Simulation summary

- Ge3Te2Se (P3m1), (10-10) surface, ending in GeSe over GeTe, from the bulk band edges: r2SCAN+rVV10 ionization energy 4.77 eV
- (1 1 1)-oriented antiperovskite AlCo$_3$C surface, terminated by half a plane of C, with Co$_3$Al beneath: DFT (r2SCAN) workfunction 4.98 eV
- ScBiSr$_2$O$_6$ (P2$_1$/c), missing Sc atom (V$_\text{Sc}$): r2SCAN with HSE06 band edges charge-state transition level (3+/2+) referenced to the VBM 0.54 eV, charge-state transition level (3+/2+) under the CBM 3.15 eV, charge-state transition level (2+/+) referenced to the VBM 1.06 eV, charge-state transition level (2+/+) under the CBM 2.64 eV, charge-state transition level (+/0) referenced to the VBM 1.53 eV, charge-state transition level (+/0) under the CBM 2.17 eV
- 2H-molybdenum disulphide (P6$_3$/mmc), interstitial Co atom (Co$_\text{i}$): r2SCAN+rVV10 with HSE06 band edges charge-state transition level (+/0) referenced to the VBM 0.59 eV, charge-state transition level (+/0) under the CBM 0.88 eV, charge-state transition level (0/−) referenced to the VBM 0.86 eV, charge-state transition level (0/−) under the CBM 0.62 eV